First-principles data

- Pd4Au4Ag, slab cut parallel to the (100) plane, around 8 Å in thickness, indices relative to the ordered structure's axes, outermost Au exchanged for Ni: DFT (PBEsol) avg. NN distance rNN 2.547 Å, thickness between the outermost atoms 6.671 Å, substituent–host NN distance in the slab 2.486 Å
- In4Ga2AlP7 (Cm, monoclinic), point defect Al_{P}[0] (site 3 of 7), relative to the pure elements, supercell of 42 atoms: r2SCAN+rVV10 defect formation enthalpy ΔHf 3.14 eV
- Rh2NiAl (Fm-3m), (110) surface, 6.2 Å film: r2SCAN meta-GGA γ_surf 2.14 J m-2
- BaZnGa (P6_3/mmc, hexagonal): DFT-LDA mean density of states in a window of roughly ±0.4 eV centred on EF 0.860 states/eV per atom
- SrGa2Al (Pnma, orthorhombic): DFT (PBEsol) bulk modulus B0 55 GPa
- Mg3TiRh4 (P4/mmm), neutral Mg vacancy (site 1 of 3), 32-atom cell: HISS mean density of states in a window of roughly ±0.4 eV centred on EF 0.349 states/eV per atom
- MnCo5Ga4 (P4/mmm, tetragonal): DFT (PBEsol) length of lattice vector a 2.844 Å, unit cell dimension c 14.11 Å, density 9.151 g/cm^3, avg. NN distance rNN 2.448 Å, shortest interatomic distance 2.438 Å
- KLiCu2Cl4 (I222), (010) surface, 11.0 Å film: DFT (PBEsol) CBM depth below vacuum 3.00 eV
- Zr3Ti3Au2 (Pmm2, orthorhombic), point defect V_{Zr}[0] (site 2 of 2), supercell of 32 atoms: r2SCAN+D3(BJ)+SOC mean density of states in a window of roughly ±0.4 eV centred on EF 1.017 states/eV per atom
- InGa3PSb3 (R3m, rhombohedral), point defect Sn_{Ga}, site fraction 1/12: r2SCAN meta-GGA ΔE_sub 1.06 eV
- Mn2TiCrTe6 (R3), neutral Mn vacancy (next to 1 Cr and 6 Te), 30-atom cell: r2SCAN meta-GGA mean outward displacement of first-shell atoms from the defect site -0.096 Å, largest displacement of a host atom 0.149 Å
- MgRhSb (F-43m): r2SCAN+D3(BJ) mean density of states in a window of roughly ±0.4 eV centred on EF 0.556 states/eV per atom